formula	symmetry	functional	avg. NN distance (Br) [Å]
molybdenum(IV) bromide (MoBr<sub>4</sub>)	C2/m, #12	r²SCAN+rVV10	2.517
Br<sub>2</sub>Cl<sub>4</sub>HfTl<sub>2</sub>	C2/m, #12	DFT-PBEsol	2.612